First-principles data

Formula & Theory & Remark & Thermochemical reaction threshold ΔE(0 K) [eV] \\
\hline
appearance of H⁺ from gaseous SiHCl2 under electron impact (co-products: SiCl2 + 2 e⁻) & r2SCAN-D4//ωB97X-D3(BJ) & not checked against measurements & 15.82 \\